Calculated properties

We ran transition-state theory on optB88-vdW//r2SCAN+rVV10 on MoCl5 adsorbed on a full inhibitor layer of (dimethylamino)dimethyl(3,3,3-trifluoropropyl)silane (bound by SiMe2(C2H4CF3)(NMe2) → SiC6H13NF3* + CH3*; 1.3 per nm²), less one molecule per cell, on bare W(110) (1.48 nm² cell, gas at 10 Pa) (remark: not checked against measurements; with estimated vibrations) and found that its log10 of the equilibrium fractional coverage by the intact molecule, ignoring reactions (400 °C) is 0.0.
When the reaction [C5H7O2]* + HfCpCl3 → Cl* + [C5H7O2]Hf(C5H5)Cl2* (HfCpCl3 = trichloro(cyclopentadienyl)hafnium) at a full inhibitor layer of acetylacetone (enol) (bound by Hacac + OH* → C5H7O2* + H2O; 3.3 per nm²), less one molecule per cell, on amorphous HfO2 with 6.7 OH per nm² (1.19 nm² cell, gas at 10 Pa) is calculated with transition-state theory on r2SCAN+rVV10 (remark: not checked against measurements; a higher saddle may lie on the way; an unconfirmed saddle; one patch of a glass that a learned potential made; with estimated vibrations), the log10 of the prefactor of the reaction from the adsorbed state in s⁻¹ (250 °C) is 12.0 and the log10 of the rate constant of the reaction from the adsorbed state in s⁻¹ (250 °C) is 2.8.
When tricarbonyl(cycloheptatriene)molybdenum adsorbed on a full inhibitor layer of trimethoxy(propyl)silane (bound by Si(nPr)(OMe)3 → SiC5H13O2* + CH3O*; 1.7 per nm²) on pristine (100) surface of TiN (A = 1.78 nm² per cell) is calculated with transition-state theory on r2SCAN+rVV10 (remark: not checked against measurements; with estimated vibrations), the Arrhenius activation energy of molecular desorption (250 °C) is 1.10 eV, the log10 of the prefactor of molecular desorption in s⁻¹ (250 °C) is 20.2, the log10 of the rate constant of molecular desorption in s⁻¹ (150 °C) is 7.1, the log10 of the rate constant of molecular desorption in s⁻¹ (250 °C) is 9.6 and the log10 of the rate constant of molecular desorption in s⁻¹ (350 °C) is 11.3.
We ran r2SCAN+rVV10 on MoOCl4 adsorbed on bare Ru(10-10) surface (A = 0.92 nm² per cell) (remark: a bond of the adsorbed molecule is much longer than in the gas; r2SCAN+rVV10's magnetism here may be an artefact) and found that its change in the cell's dipole moment on adsorption (positive if its positive end points outward) is -0.53 e Å, its change in work function on adsorption is 1.05 eV, its zero-point correction to the adsorption energy is 0.00 eV and its harmonic entropy of adsorption (250 °C, 1 bar) is -195 J/(mol K).
We ran transition-state theory on r2SCAN+rVV10 on the reaction Ru(tmm)(CO)3 → Ru(tmm)(CO)2* + CO* (Ru(tmm)(CO)3 = tricarbonyl(trimethylenemethane)ruthenium) at a full inhibitor layer of aniline (bound by aniline → C6H6N* + ½ H2; 3.7 per nm²) on bare Cu(110) (1.08 nm² cell, gas at 10 Pa) (remark: not checked against measurements; from a constrained structure, not a true saddle; the product can fall back, so it assumes a further step that takes 1 s; with estimated vibrations) and found that its log10 of the net rate per site in s⁻¹, ignoring competing reactions (150 °C) is -13.1, its log10 of the net rate per site in s⁻¹, ignoring competing reactions (250 °C) is -13.2 and its log10 of the net rate per site in s⁻¹, ignoring competing reactions (350 °C) is -13.3.
We ran transition-state theory on rev-vdW-DF2//r2SCAN+rVV10 on HfCl4 adsorbed on a full inhibitor layer of phenol (bound by phenol → C6H5O* + H*; 1.7 per nm²) on amorphous Si3N4, surface groups: 4.3 NH2/nm² + 4.3 NH/nm² (A = 1.16 nm² per cell) (remark: not checked against measurements; one patch of a glass that a learned potential made; the slab has a lower form; with estimated vibrations) and found that its Arrhenius activation energy of molecular desorption (250 °C) is 1.70 eV, its log10 of the rate constant of molecular desorption in s⁻¹ (150 °C) is -1.4, its log10 of the rate constant of molecular desorption in s⁻¹ (250 °C) is 2.4 and its log10 of the rate constant of molecular desorption in s⁻¹ (350 °C) is 5.1.
We ran HSE06-D3(BJ)//r2SCAN+rVV10 on the reaction [C6H5O]* + MoCl5 → Cl* + [C6H5O]MoCl4 at a full inhibitor layer of phenol (bound by phenol + OH* → C6H5O* + H2O; 4.1 per nm²), less one molecule per cell, on amorphous SiO2 with 4.1×10¹⁴ OH/cm² (A = 1.45 nm² per cell) (remark: not checked against measurements; one patch of a glass that a learned potential made; the slab has a lower form) and found that its reaction energy (from the separated reactants to the adsorbed products) is -0.64 eV and its reaction energy (from the separated reactants to the separated products) is 0.46 eV.
When the reaction [C6H6N]* + Ru(tmm)(CO)3 → [C6H6N]Ru(tmm)(CO)2* + CO (Ru(tmm)(CO)3 = tricarbonyl(trimethylenemethane)ruthenium) at a full inhibitor layer of aniline (bound by aniline + OH* → C6H6N* + H2O; 3.6 per nm²) on wurtzite CoO(0001) with 5.7 bridging OH per nm² (a model of cobalt's native oxide) (1.40 nm² cell, gas at 10 Pa) is calculated with transition-state theory on rev-vdW-DF2//r2SCAN+rVV10 (remark: not checked against measurements; from a constrained structure, not a true saddle; the final products' energy is unknown; this method nearly closes the oxide's gap; with estimated vibrations), the log10 of the net rate per site in s⁻¹, ignoring competing reactions (150 °C) is -46.1, the log10 of the net rate per site in s⁻¹, ignoring competing reactions (250 °C) is -37.4 and the log10 of the net rate per site in s⁻¹, ignoring competing reactions (350 °C) is -31.5.